DFT results

With PBEsol, we obtain for VPd3 in Fmmm, No. 69 a longest distance from V to its first shell of neighbours of 2.713 Å. Calculations on NbV2P in Cmcm, No. 63 with r2SCAN yield a longest distance from V to its first shell of neighbours of 2.936 Å.